{"compound": "orthorhombic antipolar Hf0.5Zr0.5O2 (space group No. 61, Pbca) containing barium on 3.12% of its cation sites and charge-balancing oxygen vacancies on 1.56% of its O sites", "system": "lattice-matched to the polar phase's (001) plane under +1% biaxial strain, own minimum-energy orientation, cation disorder from a single Zr16Hf15BaO63 SQS", "method": "r²SCAN", "remark": "not checked against measurements", "ΔE vs. polar Pca21 film [meV per formula unit]": -17.9}
{"compound": "Ca-substituted m-phase HfO2 (P21/c) with a Ca cation fraction of 6.25% and a compensating O-vacancy fraction of 3.12%", "system": "lattice-matched to the polar phase's (001) plane under 0% biaxial strain, own minimum-energy orientation, cation disorder from a single Hf30Ca2O62 SQS", "method": "r2SCAN+rVV10", "remark": "not checked against measurements", "ΔE vs. polar Pca21 film [meV per formula unit]": -16.7}
{"compound": "antipolar orthorhombic Pbca HfO2 with a cerium cation fraction of 12.5%", "system": "lattice-matched to the polar phase's (001) plane under +2% biaxial strain, own minimum-energy orientation, cation disorder from a single Hf28Ce4O64 SQS", "method": "HSE06 on r2SCAN+rVV10 geometries", "remark": "not checked against measurements", "ΔE vs. polar Pca21 film [meV per formula unit]": -3.8}
{"compound": "oxygen-deficient ZrO2 in the antipolar Pbca phase, with 1.56% of oxygen sites empty and no charge compensation", "system": "in-plane lattice fixed to that of the (111)-oriented polar phase under +2% biaxial strain, own lowest-energy orientation, Zr32O63 supercell", "method": "GGA-PBEsol", "remark": "not checked against measurements", "ΔE vs. polar Pca21 film [meV per formula unit]": -3.2}
{"compound": "La-substituted m-phase Hf0.5Zr0.5O2 (P21/c) with a La cation fraction of 12.5% and a compensating O-vacancy fraction of 3.12%", "system": "lattice-matched to the polar phase's (001) plane under 0% biaxial strain, own minimum-energy orientation, cation disorder from a single Hf14Zr14La4O62 SQS", "method": "GGA-PBEsol", "remark": "not checked against measurements", "ΔE vs. polar Pca21 film [meV per formula unit]": -7.1}
{"compound": "polar orthorhombic (Pca21) HfO2 with Sc on 6.25% of the cation sites and compensating vacancies on 1.56% of the O sites", "system": "clamped to the polar phase's (111) plane at -2% biaxial strain, in its own lowest orientation, one quasi-random Hf30Sc2O63 cell", "method": "GGA-PBEsol", "remark": "not checked against measurements", "ΔE vs. polar Pca21 film [meV per formula unit]": -1.1}
{"compound": "N-doped tetragonal (P42/nmc) Hf0.5Zr0.5O2 with N on 3.12% of anion sites and charge-compensating O vacancies on 1.56% of O sites", "system": "lattice-matched to the polar phase's (111) plane under +2% biaxial strain, own minimum-energy orientation, cation disorder from a single Hf16Zr16O61N2 SQS", "method": "HSE06 on r2SCAN+rVV10 geometries", "remark": "the same calculation in r2SCAN+rVV10 missed its lab check; the tetragonal cell is distorted, and is tetragonal only on average", "ΔE vs. polar Pca21 film [meV per formula unit]": 11.9}
{"compound": "vacancy-compensated, anion-doped Pca2₁ ZrO2 with N on 3.12% of anion sites and 1.56% of O sites empty", "system": "in-plane lattice fixed to that of the (001)-oriented polar phase under -2% biaxial strain, own lowest-energy orientation, Zr32O61N2 supercell", "method": "LDA", "remark": "not checked against measurements", "ΔE vs. polar Pca21 film [meV per formula unit]": -26.9}